Simulation summary

crystal, system, theory, remark, ionization potential (IP) [eV]
CrBr₃, freestanding sheet, HSEsol, -, 7.53
ordered In₀.₅Ga₀.₅S, "freestanding sheet, +3% in-plane uniaxial strain perpendicular to the shortest lattice vector", PBE+D3(BJ), doubtful, 6.12
CrPS₄, freestanding sheet, rSCAN, -, 6.12
BiInSb₂Te₆, "freestanding sheet, both in-plane lattice constants changed by +1.2%", PBEsol, doubtful, 5.07
ordered Bi₂Se₀.₅S₂.₅, freestanding sheet, rev-vdW-DF2, doubtful, 6.61
ScSbSeTe₂, freestanding sheet, HSE06, doubtful, 6.23
ordered W₀.₅Mo₀.₅S₂, "freestanding sheet, +0.75% in-plane uniaxial strain perpendicular to the shortest lattice vector", LDA, -, 6.02
BiSb₃Te₆, freestanding sheet, SCAN, -, 5.14
In₃Al₂GaSe₄Te₂, "freestanding sheet, uniaxial strain ε_xx = +3%, x ∥ shortest lattice vector", PBE0@PBE, -, 6.44
GeSc₂SeTe₃, "freestanding sheet, both in-plane lattice constants changed by -0.5%", rev-vdW-DF2, doubtful, 4.91
Bi₂Te₂Se, "freestanding sheet, both in-plane lattice constants changed by +1%", HSE06@PBE, doubtful, 6.25
GeBiSbS₄, freestanding sheet, MS2, doubtful, 6.12
ordered In₀.₇₅Ga₀.₂₅S, "freestanding sheet, both in-plane lattice constants changed by +0.5%", r2SCAN, doubtful, 6.68
ordered SnS₀.₅Te₀.₅, "freestanding sheet, both in-plane lattice constants changed by +4%", PBEsol, -, 4.59
ordered WSe₁.₅Te₀.₅, "freestanding sheet, +1.5% in-plane uniaxial strain perpendicular to the shortest lattice vector", PBE, doubtful, 5.19
HfSSe, freestanding sheet, r2SCAN, doubtful, 5.96
GaN, freestanding sheet, LDA, -, 5.63
BN, sheet, HSE06@PBE, -, 6.62
ordered SnS₀.₅Se₁.₅, freestanding sheet, PBEsol, "doubtful: the cells may differ in a second way, such as a distortion that only some of them made, so their differences needn't come from the stated change", 6.12
WS₂, "freestanding sheet, both in-plane lattice constants changed by +2%", r2SCAN, -, 5.76
SnBiSbS4, sheet, PBE, doubtful, 5.87
GeSb₂Se₄, "freestanding sheet, -1% in-plane uniaxial strain perpendicular to the shortest lattice vector", RPBE, doubtful, 4.69
ordered SnPbPI₀.₅Br₀.₅, freestanding sheet, HSE06+D3(BJ), doubtful, 5.36
ordered InCl₀.₅Br₀.₅, "freestanding sheet, both in-plane lattice constants changed by +1%", PBE, doubtful, 4.98
As₂S₃, "freestanding sheet, ε_yy = +2%, other strain components zero, y in-plane and ⊥ shortest lattice vector", HSE06@PBE, -, 6.27
TiS₂, freestanding sheet, PBEsol, -, 6.76
PtPdS₄, "freestanding sheet, both in-plane lattice constants changed by +1.5%", PBEsol, -, 6.25
PbTiCl₃I₃, "freestanding sheet, both in-plane lattice constants changed by +0.8%", PBEsol, -, 6.42
Cu2MnBr6, "sheet, +0.75% biaxial strain in its plane", LDA, -, 6.00
Mo4Se7S, "sheet, +1% biaxial strain in its plane", HSE06@PBE, doubtful, 5.41
Hf₂ZrS₆, "freestanding sheet, both in-plane lattice constants changed by +2%", rev-vdW-DF2, -, 6.70
GaTe, "freestanding sheet, both in-plane lattice constants changed by +2%", rSCAN, -, 5.53